ordered Sn0.5Ge0.5 (Imm2, #44), (100)-plane biaxial strain: -1.2% / PET-MAD-S 1.6 (machine-learned potential) / strain energy E_s 2.633 meV atom⁻¹ / mean biaxial stress (tension positive) -1.196 GPa
ordered Hf0.5Ti0.5GeO4 (C2/m, #12), (010)-plane biaxial strain: -2% / PET-OMat-S (machine-learned potential) / strain energy E_s 9.654 meV atom⁻¹ / mean biaxial stress (tension positive) -7.440 GPa
Al3NP2 (P3m1, #156), (0001)-plane biaxial strain: -3% / PBE / strain energy E_s 19.95 meV atom⁻¹ / mean biaxial stress (tension positive) -6.439 GPa
SnGeS4 (I-4), +2.4% uniaxial strain along [100] / MACE-MPA-0 (machine-learned potential) / strain energy E_s 0.892 meV atom⁻¹ / uniaxial stress (tension positive) 0.430 GPa
CdZn5S5Se (P3m1, #156), (10-10)-plane biaxial strain: +1.6% / PET-OMat-S (machine-learned potential) / strain energy E_s 3.923 meV atom⁻¹ / mean biaxial stress (tension positive) 1.792 GPa
GeZrO4 (Cmmm, #65), -1% uniaxial strain parallel to [010] / rigid-ion Morse (force field) / strain energy E_s 2.035 meV atom⁻¹ / uniaxial stress (tension positive) -5.967 GPa
Mg6ZnO7 (R-3m), +0.8% uniaxial strain along [0001] / PET-OMAD-S+D3(BJ) (machine-learned potential) / strain energy E_s 0.593 meV atom⁻¹ / uniaxial stress (tension positive) 2.639 GPa
Cu2FeSSe2 (P3m1, #156), +2% uniaxial strain parallel to [11-20] / PET-OMat-S (machine-learned potential) / strain energy E_s -0.325 meV atom⁻¹ / uniaxial stress (tension positive) 1.197 GPa